1. Be2Ge2AsP3 [C2]: r2SCAN with spin–orbit coupling r2SCAN-calculated gap including spin-orbit effects 1.00 eV
2. AgAt [F-43m]: r2SCAN with spin–orbit coupling r2SCAN-calculated gap including spin-orbit effects 0.17 eV
3. Sr3PbTe4 [P4/mmm]: r2SCAN with spin–orbit coupling r2SCAN-calculated gap including spin-orbit effects 1.00 eV
4. RbNbV2O8 [Pnma]: r2SCAN with spin–orbit coupling r2SCAN-calculated gap including spin-orbit effects 2.97 eV
5. AgCuCdGeSe4 [I-4]: r2SCAN with spin–orbit coupling r2SCAN-calculated gap including spin-orbit effects 0.11 eV
6. NaMg4P3 [R-3m]: r2SCAN with spin–orbit coupling r2SCAN-calculated gap including spin-orbit effects 1.71 eV
7. LaVSe4 [P-1]: r2SCAN with spin–orbit coupling r2SCAN-calculated gap including spin-orbit effects 1.16 eV
8. SrCuSbSe3 [P21/m]: r2SCAN with spin–orbit coupling r2SCAN-calculated gap including spin-orbit effects 0.69 eV